Computed values

a-InGaZnO4 at a low density of 4.75 g/cm³, In atom (with a share of the trapped electrons; neighbours O at 2.09, 2.11, 2.22 and 2.33 Å; nearest metal In at 2.86 Å; 2.14 Å from the defect) at an O vacancy (charge 0; the missing O was bonded to 3 In; nearest metals In at 1.9 Å, In at 2.1 Å, In at 2.4 Å, Ga at 3.3 Å and Ga at 3.6 Å)
functional: LAK ΔSCF on r2SCAN geometries
remark: not checked against measurements; a learned potential made the glass
core-level In 3d binding-energy shift (relative to its element's mean in the defect-free film): -0.11 eV